Relaxed structures from a DFT study of O on C's site near the interface of SiO2 on the polar faces of 4H-SiC

They can include metastable forms and reference structures, such as a clean host or a free molecule. Learned potentials proposed many of the starting structures, and made any amorphous part.

A periodic cell (C90H8O64Si120, charge +1, net moment 1 μB), relaxed in r2SCAN:
282
Lattice="11.0972 0 0 -0.4268 11.089 0 -0.8096 0.6209 25.9901" pbc="T T T"
C 4.057 4.615 0.502
C 3.167 7.604 0.615
C 7.958 1.024 0.727
C 4.924 1.608 0.663
C 0.966 5.284 0.715
C 6.156 6.842 0.689
C 8.271 9.011 0.693
C 10.848 0.096 0.756
C 1.883 2.366 0.753
C 10.01 3.035 0.777
C 7.028 3.868 0.768
C 9.178 6.048 0.802
C 0.175 8.27 0.791
C 5.299 9.798 0.785
C 2.314 10.54 0.759
Si 3.621 2.881 1.23
Si 2.749 5.831 1.154
Si 6.593 2.155 1.344
Si 5.735 5.109 1.279
Si 7.851 7.305 1.336
Si 4.876 8.06 1.305
Si 1.887 8.795 1.316
Si 7.033 10.307 1.257
Si 1.454 0.647 1.368
Si 0.6 3.562 1.372
Si 8.733 4.299 1.376
Si -0.233 6.565 1.419
Si 9.978 9.485 1.362
Si 4.025 11.014 1.37
Si 9.63 1.35 1.484
C 2.745 5.822 3.117
C 6.589 2.13 3.233
C 3.618 2.876 3.162
C 5.728 5.09 3.184
C 7.87 7.306 3.224
C 4.879 8.04 3.205
C 1.891 8.777 3.221
C 9.999 9.508 3.249
C 7.032 10.299 3.186
C 1.467 0.656 3.254
C 9.599 1.375 3.323
C 0.615 3.594 3.255
C 8.729 4.342 3.252
C -0.232 6.554 3.276
C 4.023 10.984 3.293
Si 5.309 3.369 3.838
Si 2.335 4.106 3.817
Si 7.435 5.58 3.845
Si 4.445 6.303 3.807
Si 1.481 7.038 3.835
Si 6.593 8.562 3.814
Si 3.59 9.231 3.779
Si 6.175 0.414 3.866
Si 3.177 1.166 3.862
Si 0.205 1.883 3.914
Si 8.296 2.62 3.886
Si 10.438 4.826 3.882
Si 9.577 7.792 3.875
Si 0.615 10.018 3.858
Si 8.727 10.741 3.889
O 3.512 8.901 5.568
C 5.316 3.376 5.741
C 2.335 4.127 5.73
C 7.439 5.595 5.739
C 4.451 6.31 5.718
C 1.472 7.048 5.737
C 6.549 8.577 5.717
C 6.202 0.438 5.756
C 3.17 1.209 5.761
C 0.202 1.887 5.79
C 8.306 2.637 5.767
C 10.439 4.841 5.762
C 9.575 7.807 5.76
C 0.663 10.021 5.755
C 8.731 10.747 5.773
Si 1.488 0.673 6.41
Si 9.58 1.396 6.389
Si 6.602 2.157 6.39
Si 3.614 2.917 6.398
Si 0.636 3.623 6.383
Si 8.73 4.362 6.374
Si 5.737 5.094 6.364
Si 2.752 5.828 6.386
Si -0.237 6.562 6.371
Si 7.854 7.326 6.36
Si 4.905 7.987 6.357
Si 1.851 8.741 6.378
Si 10.017 9.526 6.396
Si 7.018 10.281 6.403
Si 4.522 0.172 6.511
C 8.734 4.371 8.248
C 5.727 5.125 8.244
C -0.211 6.592 8.242
C 7.86 7.348 8.231
C 4.864 8.094 8.225
C 1.939 8.814 8.24
C 1.486 0.68 8.292
C 9.58 1.4 8.259
C 6.59 2.148 8.271
C 3.616 2.906 8.295
C 0.645 3.635 8.259
C 2.757 5.852 8.278
C 10.02 9.546 8.275
C 7.017 10.292 8.286
C 4.05 11.072 8.353
Si 9.162 6.127 8.833
Si 7.879 0.935 8.929
Si 1.913 2.416 8.937
Si 10.04 3.117 8.86
Si 7.001 3.877 8.852
Si 4.034 4.625 8.931
Si 1.051 5.353 8.918
Si 6.163 6.846 8.882
Si 3.188 7.571 8.92
Si 0.203 8.312 8.894
Si 8.301 9.059 8.908
Si 5.314 9.807 8.93
Si 2.34 10.545 8.924
Si -0.66 11.28 8.915
Si 4.896 1.698 8.982
C 10.053 3.11 10.718
C 6.988 3.87 10.699
C 9.163 6.137 10.678
C 7.88 0.94 10.835
C 1.912 2.425 10.839
C 4.039 4.63 10.833
C 1.053 5.357 10.823
C 6.163 6.853 10.778
C 3.195 7.586 10.818
C 0.204 8.313 10.782
C 8.301 9.062 10.798
C 5.313 9.799 10.828
C 2.33 10.539 10.805
C -0.664 11.291 10.802
C 4.887 1.683 10.898
Si 8.736 4.372 11.119
Si 1.475 0.692 11.423
Si 5.772 5.113 11.403
Si -0.254 6.578 11.405
Si 7.883 7.318 11.396
Si 1.901 8.817 11.43
Si 10.019 9.56 11.404
Si 9.59 1.442 11.468
Si 6.613 2.186 11.477
Si 3.602 2.924 11.525
Si 0.605 3.637 11.471
Si 2.764 5.861 11.468
Si 4.902 8.079 11.475
Si 7.025 10.296 11.453
Si 4.026 11.019 11.492
C 8.742 4.356 12.841
C 1.48 0.694 13.276
C 5.817 5.1 13.28
C -0.283 6.553 13.304
C 7.901 7.288 13.29
C 1.88 8.813 13.3
C 10.02 9.574 13.271
C 7.023 10.295 13.337
C 9.588 1.468 13.443
C 6.626 2.195 13.404
C 0.567 3.643 13.42
C 2.783 5.877 13.37
C 4.92 8.071 13.413
C 4.022 10.996 13.409
C 3.583 2.941 13.48
Si 7.639 5.456 13.815
Si 8.361 2.897 13.905
Si 10.198 4.812 13.868
Si 4.555 6.316 13.94
Si 1.421 7.091 13.91
Si 9.597 7.832 13.859
Si 0.62 10.062 13.899
Si 8.732 10.792 13.945
Si 6.172 0.443 13.981
Si 3.166 1.163 13.979
Si 0.229 1.89 14.009
Si 5.351 3.431 13.982
Si 6.663 8.543 13.977
Si 3.558 9.232 14.047
Si 2.246 4.213 14.061
C 8.723 4.43 15.166
H 1.256 7.167 15.356
O 9.538 7.962 15.489
O 0.672 10.228 15.544
O 6.053 0.439 15.593
O 2.96 1.038 15.608
O 5.517 3.645 15.611
O 4.791 6.18 15.567
O 6.989 8.578 15.608
O 8.737 10.532 15.575
O 0.434 1.676 15.667
O 1.985 4.499 15.673
O 3.325 8.951 15.659
Si 8.487 9.022 16.148
Si 1.533 0.56 16.24
H 8.704 4.472 16.252
Si 5.184 4.932 16.541
H 10.402 1.769 17.12
Si 2.392 5.145 17.115
O 2.435 6.761 17.105
Si 3.077 8.255 17.124
Si 6.221 0.751 17.158
O 7.447 1.79 17.316
O 3.874 4.58 17.419
O 6.272 5.3 17.671
O 8.755 8.968 17.714
O 1.648 0.429 17.839
O 4.884 1.455 17.759
O 4.541 8.185 17.791
O 6.085 10.408 17.871
O 10.01 1.53 17.971
O 2.088 9.12 18.071
O 1.494 4.586 18.339
Si 8.598 2.158 18.392
O 8.717 3.78 18.521
Si 5.578 9.07 18.642
O 8.95 6.486 18.701
Si 8.389 7.991 18.947
Si 1.474 10.336 18.949
O 6.777 8.068 19.052
Si 4.556 2.22 19.155
O 2.991 2.602 19.281
Si 5.881 5.048 19.268
O 5.488 3.491 19.417
Si 8.7 5.082 19.488
Si 1.879 3.7 19.658
H 4.829 5.94 19.745
O 0.058 10.025 19.652
O 8.142 1.455 19.781
O 4.849 9.561 19.984
O 7.229 5.238 20.147
O 0.524 2.993 20.201
O 2.499 10.676 20.178
O 4.966 1.171 20.308
O 9.044 8.59 20.283
O 9.802 4.873 20.645
Si 4.053 10.77 20.675
Si 10.086 9.699 20.818
O 2.433 4.646 20.885
Si 8.66 1.169 21.279
Si -0.522 3.602 21.293
O 9.247 10.991 21.318
O 9.512 2.48 21.732
O 1.054 6.699 21.753
O -0.233 9.031 22.078
O 7.347 0.929 22.223
Si 1.645 5.244 22.174
O 4.511 10.664 22.23
O 0.401 4.22 22.501
Si 0.188 7.637 22.747
Si 5.619 11.512 23.068
O 9.961 6.792 23.196
O 2.527 5.501 23.512
O 5.221 1.549 23.855
O 1.132 7.91 24.047
O 8.826 4.45 24.097
O 4.107 3.68 24.243
O 9.77 2.02 24.314
O 5.08 5.968 24.31
O 3.936 8.163 24.262
O 6.681 8.225 24.274
O 2.396 10.104 24.338
O 8.708 10.36 24.33
O 6.154 10.633 24.307
O -0.001 11.214 24.336
O 2.613 1.572 24.375
Si 9.589 5.866 24.457
Si 3.675 5.16 24.601
Si 2.439 8.543 24.749
Si 4.07 2.183 24.758
Si 5.322 7.494 24.805
Si 7.314 9.654 24.824
Si 1.499 11.302 24.899
Si 9.63 11.612 24.876
Si 8.797 3.109 25.035
O 7.447 2.123 25.322
O -0.096 5.645 25.278
O 8.552 6.755 25.347
H 0.995 3.001 25.647
H 6.249 4.471 25.664
H -0.654 8.844 25.686
H 4.45 10.444 25.682

A periodic cell (C90H8O64Si120), relaxed in r2SCAN:
282
Lattice="11.0972 0 0 -0.4268 11.089 0 -0.8096 0.6209 25.9901" pbc="T T T"
C 4.073 4.611 0.497
C 3.183 7.598 0.603
C 7.97 1.015 0.729
C 4.935 1.603 0.659
C 0.985 5.279 0.721
C 6.189 6.82 0.657
C 8.284 9.001 0.688
C 2.322 10.537 0.748
C 10.858 0.089 0.753
C 1.895 2.362 0.751
C 10.026 3.026 0.779
C 7.046 3.851 0.77
C 9.2 6.037 0.809
C 0.189 8.264 0.791
C 5.312 9.793 0.765
Si 3.632 2.876 1.234
Si 2.766 5.83 1.161
Si 5.756 5.095 1.274
Si 7.872 7.29 1.333
Si 4.912 8.041 1.266
Si 1.901 8.793 1.316
Si 7.042 10.298 1.26
Si 1.464 0.644 1.369
Si 6.603 2.139 1.354
Si 0.615 3.558 1.379
Si 8.749 4.287 1.386
Si -0.209 6.561 1.434
Si 9.99 9.478 1.367
Si 4.034 11.008 1.365
Si 9.64 1.341 1.49
C 2.761 5.827 3.119
C 4.932 8.005 3.13
C 1.468 0.66 3.248
C 6.591 2.107 3.243
C 3.624 2.875 3.161
C 5.749 5.07 3.174
C 7.897 7.289 3.217
C 1.915 8.787 3.211
C 10.009 9.505 3.249
C 7.036 10.289 3.185
C 9.603 1.368 3.325
C 0.625 3.595 3.258
C 8.745 4.328 3.26
C -0.202 6.557 3.289
C 4.022 10.974 3.271
Si 3.65 9.191 3.724
Si 5.315 3.353 3.84
Si 2.344 4.114 3.823
Si 7.451 5.567 3.845
Si 4.472 6.289 3.793
Si 6.618 8.541 3.798
Si 6.153 0.385 3.889
Si 3.175 1.163 3.87
Si 0.206 1.887 3.92
Si 8.294 2.605 3.894
Si 10.454 4.832 3.893
Si 1.514 7.068 3.87
Si 9.598 7.789 3.881
Si 0.626 10.024 3.869
Si 8.727 10.734 3.896
O 3.742 8.735 5.365
C 5.31 3.35 5.741
C 2.328 4.162 5.735
C 7.451 5.58 5.738
C 4.488 6.254 5.706
C 6.597 8.539 5.703
C 6.07 0.351 5.784
C 3.124 1.261 5.758
C 0.168 1.918 5.795
C 8.268 2.613 5.774
C 10.45 4.87 5.771
C 1.537 7.166 5.769
C 9.594 7.812 5.762
C 0.608 10.071 5.755
C 8.696 10.749 5.777
Si 4.954 7.936 6.298
Si 1.453 0.706 6.402
Si 9.556 1.394 6.39
Si 6.545 2.091 6.389
Si 3.597 2.932 6.392
Si 0.632 3.645 6.384
Si 8.731 4.353 6.372
Si 5.751 5.059 6.36
Si 2.761 5.874 6.379
Si -0.182 6.614 6.373
Si 7.883 7.313 6.353
Si 2.002 8.998 6.437
Si 10.007 9.538 6.394
Si 6.976 10.263 6.396
Si 3.831 11.061 6.524
C 8.73 4.368 8.25
C 5.726 5.12 8.243
C -0.212 6.601 8.25
C 7.858 7.345 8.229
C 4.854 8.098 8.191
C 1.472 0.689 8.299
C 9.567 1.401 8.264
C 6.573 2.139 8.272
C 3.606 2.914 8.297
C 0.638 3.644 8.264
C 2.757 5.864 8.28
C 1.908 8.828 8.316
C 10.008 9.55 8.28
C 7.001 10.286 8.287
C 4.025 11.088 8.389
Si 6.993 3.87 8.845
Si 9.162 6.127 8.827
Si 7.864 0.929 8.924
Si 1.904 2.422 8.936
Si 10.034 3.118 8.857
Si 4.026 4.631 8.925
Si 1.05 5.365 8.915
Si 6.153 6.851 8.865
Si 3.174 7.588 8.915
Si 0.196 8.319 8.906
Si 8.291 9.061 8.902
Si 5.29 9.816 8.92
Si -0.67 11.282 8.916
Si 4.881 1.696 8.984
Si 2.325 10.553 8.959
C 10.043 3.113 10.72
C 6.98 3.869 10.697
C 9.154 6.138 10.678
C 7.867 0.94 10.836
C 1.901 2.431 10.845
C 4.029 4.634 10.834
C 1.045 5.364 10.827
C 6.151 6.856 10.77
C 3.187 7.592 10.824
C 0.184 8.316 10.801
C 8.288 9.064 10.799
C 5.297 9.8 10.829
C 2.31 10.552 10.839
C -0.677 11.294 10.81
C 4.874 1.689 10.906
Si 8.726 4.374 11.115
Si 1.46 0.7 11.434
Si 5.763 5.116 11.394
Si -0.266 6.582 11.406
Si 7.872 7.32 11.388
Si 1.886 8.822 11.434
Si 10.005 9.562 11.408
Si 7.01 10.296 11.448
Si 9.577 1.444 11.465
Si 6.601 2.188 11.473
Si 3.592 2.929 11.524
Si 0.596 3.643 11.469
Si 2.756 5.868 11.464
Si 4.891 8.082 11.471
Si 4.012 11.025 11.494
C 8.732 4.358 12.84
C 1.465 0.7 13.29
C 5.807 5.103 13.278
C -0.294 6.554 13.31
C 7.889 7.291 13.288
C 1.868 8.815 13.311
C 10.007 9.579 13.28
C 7.011 10.298 13.338
C 9.575 1.473 13.448
C 6.616 2.198 13.405
C 0.555 3.647 13.426
C 2.773 5.881 13.373
C 4.91 8.074 13.415
C 4.012 11.001 13.417
C 3.572 2.945 13.485
Si 7.628 5.46 13.811
Si 8.349 2.901 13.903
Si 10.187 4.816 13.868
Si 4.545 6.319 13.936
Si 1.41 7.093 13.913
Si 9.585 7.835 13.858
Si 0.608 10.065 13.905
Si 8.719 10.797 13.946
Si 6.162 0.446 13.979
Si 3.155 1.168 13.982
Si 0.215 1.896 14.015
Si 5.341 3.434 13.978
Si 6.652 8.545 13.974
Si 3.548 9.236 14.046
Si 2.237 4.217 14.06
C 8.711 4.433 15.166
H 1.246 7.161 15.361
O 9.525 7.963 15.491
O 6.051 0.441 15.596
O 2.95 1.045 15.615
O 5.507 3.647 15.611
O 4.781 6.183 15.568
O 6.977 8.579 15.609
O 0.66 10.231 15.553
O 8.722 10.537 15.58
O 0.421 1.682 15.678
O 1.981 4.5 15.677
O 3.321 8.957 15.665
Si 8.474 9.024 16.145
Si 1.523 0.564 16.241
H 8.69 4.476 16.252
Si 5.177 4.934 16.537
H 10.393 1.759 17.108
Si 2.389 5.148 17.114
O 2.43 6.764 17.113
Si 3.073 8.258 17.123
Si 6.216 0.753 17.156
O 7.438 1.794 17.323
O 3.871 4.586 17.425
O 6.267 5.3 17.669
O 8.744 8.968 17.713
O 1.643 0.432 17.843
O 4.877 1.455 17.758
O 4.538 8.184 17.793
O 6.08 10.411 17.875
O 10.004 1.531 17.965
O 2.09 9.122 18.078
O 1.491 4.59 18.341
Si 8.595 2.158 18.392
O 8.715 3.779 18.526
Si 5.572 9.073 18.643
O 8.943 6.487 18.704
Si 8.382 7.993 18.946
Si 1.472 10.339 18.951
O 6.771 8.07 19.058
Si 4.55 2.221 19.153
O 2.985 2.602 19.278
Si 5.876 5.049 19.264
O 5.482 3.491 19.416
Si 8.696 5.083 19.491
Si 1.875 3.702 19.656
H 4.825 5.941 19.743
O 0.056 10.023 19.653
O 8.146 1.452 19.782
O 4.84 9.563 19.984
O 7.222 5.237 20.146
O 0.519 2.998 20.198
O 2.494 10.681 20.183
O 4.961 1.173 20.306
O 9.04 8.592 20.282
O 9.797 4.875 20.649
Si 4.05 10.773 20.679
Si 10.086 9.695 20.82
O 2.436 4.642 20.884
Si 8.662 1.168 21.281
Si -0.524 3.605 21.295
O 9.25 10.99 21.317
O 9.512 2.48 21.728
O 1.055 6.692 21.745
O -0.233 9.022 22.073
O 7.347 0.928 22.217
Si 1.651 5.242 22.175
O 4.514 10.667 22.229
O 0.405 4.217 22.498
Si 0.195 7.63 22.747
Si 5.625 11.509 23.073
O 9.972 6.784 23.199
O 2.533 5.498 23.508
O 5.231 1.549 23.856
O 1.15 7.905 24.033
O 8.848 4.439 24.095
O 4.103 3.673 24.229
O 6.698 8.221 24.248
O 9.78 2.012 24.309
O 5.09 5.955 24.28
O 3.953 8.155 24.252
O 2.404 10.096 24.327
O 8.717 10.356 24.323
O 6.167 10.624 24.298
O 0.008 11.209 24.326
O 2.625 1.561 24.364
Si 9.605 5.857 24.466
Si 3.684 5.154 24.599
Si 2.456 8.537 24.745
Si 4.076 2.179 24.761
Si 5.345 7.477 24.785
Si 7.327 9.645 24.822
Si 1.508 11.294 24.896
Si 9.642 11.604 24.879
Si 8.813 3.1 25.041
O 7.462 2.115 25.322
O -0.078 5.649 25.279
O 8.562 6.739 25.351
H 1.004 3.002 25.646
H 6.272 4.444 25.666
H -0.647 8.833 25.686
H 4.466 10.459 25.664

A periodic cell (C90H8O64Si120), relaxed in r2SCAN:
282
Lattice="11.0972 0 0 -0.4268 11.089 0 -0.8096 0.6209 25.9901" pbc="T T T"
C 4.095 4.598 0.496
C 6.222 6.804 0.639
C 3.211 7.587 0.614
C 7.997 1.005 0.726
C 4.958 1.588 0.674
C 1.011 5.267 0.721
C 8.316 8.99 0.685
C 10.885 0.079 0.764
C 1.918 2.345 0.765
C 10.051 3.016 0.78
C 7.074 3.84 0.762
C 9.232 6.029 0.807
C 0.24 8.261 0.831
C 5.34 9.783 0.766
C 2.354 10.522 0.78
Si 3.656 2.862 1.239
Si 2.789 5.82 1.16
Si 5.783 5.085 1.262
Si 7.9 7.278 1.323
Si 4.944 8.027 1.26
Si 7.069 10.288 1.252
Si 1.492 0.626 1.391
Si 6.628 2.131 1.35
Si 0.639 3.547 1.381
Si 8.775 4.281 1.38
Si -0.179 6.553 1.439
Si 1.96 8.786 1.382
Si 10.022 9.466 1.376
Si 4.065 10.985 1.399
Si 9.665 1.332 1.491
C 2.778 5.815 3.115
C 4.989 7.966 3.097
C 6.618 2.107 3.241
C 3.644 2.862 3.167
C 5.773 5.054 3.163
C 7.933 7.277 3.205
C 7.063 10.284 3.177
C 1.493 0.642 3.275
C 9.625 1.364 3.328
C 0.643 3.586 3.261
C 8.766 4.325 3.257
C -0.176 6.549 3.297
C 1.989 8.779 3.291
C 10.037 9.497 3.259
C 4.062 10.955 3.298
Si 5.334 3.349 3.834
Si 2.362 4.106 3.819
Si 7.468 5.564 3.836
Si 4.496 6.278 3.766
Si 6.656 8.526 3.78
Si 6.181 0.386 3.875
Si 3.209 1.142 3.875
Si 0.227 1.878 3.923
Si 8.316 2.605 3.887
Si 10.471 4.827 3.89
Si 1.539 7.063 3.868
Si 9.619 7.78 3.881
Si 3.79 9.13 3.909
Si 0.655 10.002 3.898
Si 8.747 10.729 3.893
C 5.311 3.371 5.738
C 2.329 4.166 5.733
C 7.449 5.589 5.731
C 4.467 6.295 5.672
C 6.639 8.554 5.681
C 6.098 0.378 5.778
C 3.139 1.254 5.774
C 0.176 1.921 5.799
C 8.279 2.625 5.771
C 10.448 4.868 5.772
C 1.531 7.148 5.774
C 9.594 7.81 5.766
C 0.538 10.072 5.79
C 8.684 10.767 5.776
Si 4.88 8.071 6.124
O 3.148 9.749 6.189
Si 5.737 5.103 6.345
Si 7.873 7.321 6.348
Si 1.443 0.706 6.418
Si 9.559 1.402 6.391
Si 6.563 2.128 6.386
Si 3.595 2.95 6.391
Si 0.632 3.649 6.386
Si 8.725 4.364 6.37
Si 2.774 5.876 6.379
Si -0.208 6.602 6.383
Si 9.954 9.547 6.405
Si 6.984 10.265 6.391
Si 1.758 8.89 6.501
Si 3.942 11.176 6.501
C 4.826 8.124 8.142
C 8.714 4.375 8.247
C 5.707 5.136 8.229
C 7.839 7.353 8.224
C 1.451 0.7 8.307
C 9.554 1.41 8.264
C 6.561 2.151 8.27
C 3.594 2.925 8.296
C 0.626 3.653 8.266
C 2.743 5.872 8.276
C -0.235 6.604 8.258
C 1.837 8.827 8.346
C 9.974 9.556 8.293
C 6.986 10.297 8.283
C 4.005 11.094 8.352
Si 6.975 3.887 8.838
Si 9.135 6.133 8.829
Si 6.117 6.879 8.832
Si 7.85 0.937 8.921
Si 1.89 2.433 8.938
Si 10.02 3.127 8.858
Si 4.014 4.645 8.921
Si 1.035 5.373 8.917
Si 3.161 7.604 8.893
Si 0.144 8.319 8.944
Si 8.263 9.067 8.907
Si 5.272 9.813 8.898
Si -0.694 11.288 8.922
Si 4.865 1.708 8.981
Si 2.294 10.562 8.955
C 10.027 3.12 10.721
C 6.96 3.879 10.691
C 9.133 6.144 10.679
C 7.851 0.948 10.833
C 1.884 2.438 10.845
C 4.012 4.641 10.829
C 1.027 5.372 10.828
C 6.128 6.868 10.754
C 3.168 7.601 10.812
C 0.154 8.319 10.823
C 8.266 9.072 10.802
C 5.278 9.809 10.816
C 2.296 10.557 10.832
C -0.695 11.299 10.815
C 4.857 1.69 10.896
Si 8.707 4.38 11.114
Si 1.443 0.706 11.432
Si 5.744 5.129 11.384
Si -0.289 6.584 11.416
Si 7.846 7.326 11.384
Si 1.868 8.825 11.433
Si 9.979 9.57 11.419
Si 6.989 10.304 11.444
Si 9.56 1.451 11.467
Si 6.584 2.196 11.467
Si 3.575 2.937 11.519
Si 0.579 3.65 11.47
Si 2.74 5.878 11.459
Si 4.872 8.09 11.46
Si 3.997 11.028 11.49
C 8.714 4.364 12.839
C 1.449 0.705 13.287
C 5.79 5.111 13.27
C -0.314 6.558 13.316
C 7.869 7.297 13.285
C 1.851 8.822 13.308
C 9.986 9.586 13.286
C 6.992 10.305 13.335
C 9.557 1.479 13.45
C 6.597 2.205 13.398
C 0.538 3.653 13.426
C 2.757 5.888 13.368
C 4.892 8.082 13.407
C 3.996 11.007 13.413
C 3.557 2.951 13.479
Si 7.609 5.466 13.807
Si 8.329 2.907 13.901
Si 10.167 4.819 13.871
Si 4.529 6.327 13.93
Si 1.393 7.099 13.913
Si 9.564 7.84 13.86
Si 0.591 10.071 13.905
Si 8.699 10.804 13.949
Si 6.145 0.454 13.976
Si 3.139 1.175 13.979
Si 0.2 1.901 14.014
Si 5.324 3.443 13.972
Si 6.633 8.552 13.97
Si 3.532 9.241 14.043
Si 2.221 4.224 14.056
C 8.689 4.437 15.165
H 1.234 7.171 15.36
O 9.502 7.967 15.492
O 6.041 0.452 15.592
O 2.938 1.052 15.611
O 5.494 3.655 15.604
O 4.77 6.191 15.561
O 6.956 8.586 15.606
O 0.648 10.237 15.553
O 8.699 10.543 15.582
O 0.409 1.686 15.676
O 1.971 4.508 15.674
O 3.311 8.964 15.661
Si 8.453 9.03 16.147
Si 1.512 0.57 16.242
H 8.666 4.48 16.251
Si 5.168 4.944 16.532
H 10.383 1.768 17.099
Si 2.38 5.155 17.111
O 2.422 6.772 17.11
Si 3.069 8.264 17.121
Si 6.21 0.755 17.155
O 7.43 1.798 17.328
O 3.863 4.594 17.419
O 6.26 5.308 17.662
O 8.729 8.972 17.713
O 1.636 0.436 17.842
O 4.87 1.451 17.758
O 4.535 8.187 17.787
O 6.078 10.411 17.868
O 9.999 1.537 17.957
O 2.091 9.13 18.078
O 1.484 4.596 18.338
Si 8.592 2.161 18.394
O 8.71 3.783 18.527
Si 5.567 9.076 18.641
O 8.937 6.492 18.707
Si 8.376 7.997 18.95
Si 1.47 10.345 18.953
O 6.763 8.074 19.063
Si 4.544 2.223 19.15
O 2.978 2.604 19.267
Si 5.87 5.053 19.258
O 5.476 3.495 19.404
Si 8.69 5.086 19.492
Si 1.871 3.705 19.651
H 4.819 5.944 19.737
O 0.055 10.021 19.652
O 8.153 1.452 19.784
O 4.832 9.572 19.976
O 7.214 5.24 20.142
O 0.514 3.003 20.193
O 2.491 10.69 20.186
O 4.956 1.183 20.309
O 9.036 8.598 20.283
O 9.79 4.877 20.651
Si 4.048 10.781 20.681
Si 10.089 9.694 20.824
O 2.44 4.639 20.878
Si 8.669 1.168 21.284
Si -0.524 3.61 21.296
O 9.26 10.993 21.322
O 9.515 2.483 21.733
O 1.077 6.695 21.746
O -0.225 9.017 22.071
O 7.353 0.927 22.217
Si 1.663 5.24 22.174
O 4.521 10.669 22.228
O 0.411 4.221 22.493
Si 0.215 7.63 22.75
Si 5.637 11.5 23.078
O 9.996 6.775 23.198
O 2.549 5.484 23.506
O 5.247 1.532 23.875
O 1.168 7.907 24.036
O 8.874 4.43 24.096
O 4.116 3.656 24.235
O 6.723 8.209 24.237
O 9.815 2.001 24.315
O 5.107 5.939 24.265
O 3.97 8.137 24.254
O 2.435 10.088 24.346
O 8.743 10.35 24.324
O 6.19 10.607 24.291
O 2.641 1.548 24.389
O 0.037 11.186 24.35
Si 9.632 5.848 24.465
Si 3.703 5.141 24.596
Si 4.093 2.165 24.779
Si 5.37 7.461 24.774
Si 2.477 8.527 24.757
Si 7.353 9.632 24.817
Si 1.535 11.277 24.926
Si 9.67 11.592 24.889
Si 8.843 3.09 25.041
O 7.492 2.105 25.319
O -0.053 5.635 25.28
O 8.595 6.736 25.349
H 1.024 2.974 25.66
H 6.301 4.432 25.657
H -0.558 8.843 25.724
H 4.482 10.462 25.666
